An In atom (with a share of the trapped electrons; neighbours O at 2.12, 2.29 and 2.41 Å; nearest metal Ga at 3.07 Å; 4.04 Å from the defect) at interstitial H (charge -1; as a hydroxyl; nearest metals Ga at 2.4 Å, Zn at 2.5 Å, Ga at 3.1 Å, Ga at 3.6 Å and Zn at 3.6 Å) in amorphous InGaZnO4 of low density (5.24 g/cm³) was studied in LAK on r2SCAN geometries (remark: such values missed their lab check, which had only other elements; a learned potential made the glass; it may ionize in a larger cell; metals trap two of the electrons, and in HSE06 such forms are almost never as stable as charge +1; includes a lasting rearrangement of the glass), where its quadrupole coupling C_Q of ¹¹⁵In equals -302 MHz and its field-gradient asymmetry η equals 0.72.